Task: estimate the PBEsol+DMFT result for NbRu5CoAl5 (I-4m2).
Answer: highest long-lived on-site d-electron moment in the paramagnetic (PM) phase 0.169 Bohr magnetons, largest instantaneous d-shell moment m_inst 1.655 Bohr magnetons and QP mass enhancement 1.187

Task: estimate the PBEsol+DMFT result for TaFe6Ga (P4/mmm).
Answer: highest long-lived on-site d-electron moment in the paramagnetic (PM) phase 1.574 Bohr magnetons and largest instantaneous d-shell moment m_inst 2.196 Bohr magnetons

Task: estimate the PBEsol+DMFT result for Hf6RuRh (I4/mmm).
Answer: highest long-lived on-site d-electron moment in the paramagnetic (PM) phase 0.103 Bohr magnetons, largest instantaneous d-shell moment m_inst 1.468 Bohr magnetons and QP mass enhancement 1.031

Task: estimate the PBEsol+DMFT result for Ti6Co5Ir (Immm) (-2% strain applied along the [010] axis).
Answer: highest long-lived on-site d-electron moment in the paramagnetic (PM) phase 0.515 Bohr magnetons, largest instantaneous d-shell moment m_inst 1.618 Bohr magnetons and QP mass enhancement 1.635

Task: estimate the PBEsol+DMFT result for CaSc2TiP4 (P2/m).
Answer: highest long-lived on-site d-electron moment in the paramagnetic (PM) phase 0.055 Bohr magnetons, largest instantaneous d-shell moment m_inst 1.520 Bohr magnetons and QP mass enhancement 1.055

Task: estimate the PBEsol+DMFT result for Ca2ScRuO6 (C2/m).
Answer: highest long-lived on-site d-electron moment in the paramagnetic (PM) phase 2.355 Bohr magnetons and largest instantaneous d-shell moment m_inst 2.667 Bohr magnetons

Task: estimate the PBEsol+DMFT result for BaVMnP2 (I-4m2).
Answer: highest long-lived on-site d-electron moment in the paramagnetic (PM) phase 1.917 Bohr magnetons and largest instantaneous d-shell moment m_inst 2.611 Bohr magnetons

Q: What does PBEsol+DMFT give for WRuNiSi3 (R3m)?
A: The highest long-lived on-site d-electron moment in the paramagnetic (PM) phase is 0.050 Bohr magnetons and the largest instantaneous d-shell moment m_inst is 1.391 Bohr magnetons.

Q: What does PBEsol+DMFT give for NiAg2Mn2O6 (R3)?
A: The highest long-lived on-site d-electron moment in the paramagnetic (PM) phase is 2.952 Bohr magnetons and the largest instantaneous d-shell moment m_inst is 3.134 Bohr magnetons.

Q: What does PBEsol+DMFT give for Ti2MnSe3S3 (Cm)?
A: The highest long-lived on-site d-electron moment in the paramagnetic (PM) phase is 3.313 Bohr magnetons and the largest instantaneous d-shell moment m_inst is 3.533 Bohr magnetons.

Task: estimate the PBEsol+DMFT result for Ti3VRu2Si4 (Amm2).
Answer: highest long-lived on-site d-electron moment in the paramagnetic (PM) phase 0.846 Bohr magnetons, largest instantaneous d-shell moment m_inst 2.053 Bohr magnetons and QP mass enhancement 1.551

Q: What does PBEsol+DMFT give for L10 VIr (P4/mmm)?
A: The highest long-lived on-site d-electron moment in the paramagnetic (PM) phase is 0.320 Bohr magnetons, the largest instantaneous d-shell moment m_inst is 1.870 Bohr magnetons and the QP mass enhancement is 1.274.

Task: estimate the PBEsol+DMFT result for MnCd2 (P4/mmm) (at the lattice parameters of MnAl2).
Answer: highest long-lived on-site d-electron moment in the paramagnetic (PM) phase 2.362 Bohr magnetons and largest instantaneous d-shell moment m_inst 2.772 Bohr magnetons

Task: estimate the PBEsol+DMFT result for Co2Cu5Al (R-3m) (-0.75% strain applied along the [0001] axis).
Answer: highest long-lived on-site d-electron moment in the paramagnetic (PM) phase 0.945 Bohr magnetons, largest instantaneous d-shell moment m_inst 1.635 Bohr magnetons and QP mass enhancement 2.523

Q: What does PBEsol+DMFT give for Mg2MnN3 (P-1)?
A: The highest long-lived on-site d-electron moment in the paramagnetic (PM) phase is 0.789 Bohr magnetons, the largest instantaneous d-shell moment m_inst is 1.952 Bohr magnetons and the QP mass enhancement is 2.092.

Q: What does PBEsol+DMFT give for ordered Hf0.5Ti0.5Br3 (P-31m) ((11-20) in-plane biaxial strain of +1.5%)?
A: The highest long-lived on-site d-electron moment in the paramagnetic (PM) phase is 1.669 Bohr magnetons and the largest instantaneous d-shell moment m_inst is 1.967 Bohr magnetons.

Q: What does PBEsol+DMFT give for VMnNi2 (I4/mmm)?
A: The highest long-lived on-site d-electron moment in the paramagnetic (PM) phase is 2.128 Bohr magnetons and the largest instantaneous d-shell moment m_inst is 2.772 Bohr magnetons.

Task: estimate the PBEsol+DMFT result for Ir2Co3Rh (Pmm2).
Answer: highest long-lived on-site d-electron moment in the paramagnetic (PM) phase 0.860 Bohr magnetons, largest instantaneous d-shell moment m_inst 1.688 Bohr magnetons and QP mass enhancement 1.854

Q: What does PBEsol+DMFT give for Pt2NiSi3 (R3m) ((11-20) in-plane biaxial strain of -2%)?
A: The highest long-lived on-site d-electron moment in the paramagnetic (PM) phase is 0.052 Bohr magnetons, the largest instantaneous d-shell moment m_inst is 0.992 Bohr magnetons and the QP mass enhancement is 1.158.

Q: What does PBEsol+DMFT give for OsNi6Cu (P4/mmm)?
A: The highest long-lived on-site d-electron moment in the paramagnetic (PM) phase is 0.249 Bohr magnetons, the largest instantaneous d-shell moment m_inst is 1.052 Bohr magnetons and the QP mass enhancement is 1.499.

Task: estimate the PBEsol+DMFT result for BaSrRhSn (R3m).
Answer: highest long-lived on-site d-electron moment in the paramagnetic (PM) phase 0.089 Bohr magnetons, largest instantaneous d-shell moment m_inst 1.050 Bohr magnetons and QP mass enhancement 1.056

Q: What does PBEsol+DMFT give for TiIr2Ga (I4/mmm) (-2% uniaxial strain along [001])?
A: The highest long-lived on-site d-electron moment in the paramagnetic (PM) phase is 0.000 Bohr magnetons, the largest instantaneous d-shell moment m_inst is 1.500 Bohr magnetons and the QP mass enhancement is 1.043.

Q: What does PBEsol+DMFT give for SrMn2N3 (Cmcm) (-2.25% biaxial (010) strain at constant perpendicular cell length)?
A: The highest long-lived on-site d-electron moment in the paramagnetic (PM) phase is 0.594 Bohr magnetons, the largest instantaneous d-shell moment m_inst is 1.982 Bohr magnetons and the QP mass enhancement is 1.651.

Q: What does PBEsol+DMFT give for RuPN (Pmn21) (Pm order)?
A: The highest long-lived on-site d-electron moment in the paramagnetic (PM) phase is 0.000 Bohr magnetons, the largest instantaneous d-shell moment m_inst is 1.449 Bohr magnetons and the QP mass enhancement is 1.083.